First-principles data

ScGaAlInN4 [Pm], Ti substitutional on Sc, on 1 of 4 sublattice sites
functional: DFT (r2SCAN)
a-axis lattice constant: 5.419 angstrom
b: 3.317 angstrom
c lattice constant: 5.714 angstrom
average distance from the impurity site to the 4 nearest atoms: 1.939 angstrom
atomic volume change ΔΩ/Ω0: -0.435 %

Ti6PtAu [Pm-3], Pd substituting for Au, 1 in 4
functional: DFT (r2SCAN)
a-axis lattice constant: 5.048 angstrom
average distance from the impurity site to the 12 nearest atoms: 2.816 angstrom
atomic volume change ΔΩ/Ω0: -0.308 %

Pd2Au2AgCu2 [C2/m]
functional: hybrid DFT (HSE06)
computed bandgap: 0.00 eV

Nb3MoN4 [P-6m2], neutral antisite Mo on the Nb sublattice (site 2 of 2), supercell size: 32 atoms, reference: pure elements
functional: DFT (r2SCAN)
formation energy E_f: 2.05 eV

PtPdNi2 [R3m], (11-20) surface plane, 4.0 Å thick layer
functional: DFT (r2SCAN)
surface formation energy: 1.99 J/m^2

RbEuS2 [R-3m], (11-20) surface plane, 4.1 Å thick layer
functional: DFT (r2SCAN)
total magnetic moment per atom: 1.50 μB/atom

Cs2NH5 [Cm]
functional: DFT (PBEsol)
V/N: 19.5 Å³/atom

Cu4LaSb3O4S2Se2 [I4mm]
functional: DFT (PBEsol)
Cu2Sb2O2SSe–Cu2La2O2SSe mixing energy (P4mm endmembers as reference): -22.30 meV/atom

Sc3Ir2Sn [P4/mmm]
functional: DFT (PBEsol)
lowest zone-center optical phonon frequency (negative if imaginary): 63.34 1/cm

V5Cr [Cmmm]
functional: hybrid DFT (HSE06)
density of states N(E) averaged over approximately EF ± 0.4 eV: 0.788 states/eV per atom

Mn2Ga2Se5 [P-3m1], 2D form, 1-layer
functional: r2SCAN+SOC
remark: not the ground state
density of states N(E) averaged over approximately EF ± 0.2 eV: 0.047 states/eV per atom
largest local spin magnetic moment μ_spin: 4.438 μB
largest absolute orbital contribution to an atom's magnetic moment: 0.008 μB

ScInF4 [P-1]
functional: DFT (PBEsol)
remark: doubtful: it relaxed to a cell whose proportions differ from the given one's by over 8%
computed largest energy gap near the Fermi level: 2.772 eV
computed E_gap (HOMO-LUMO): 2.772 eV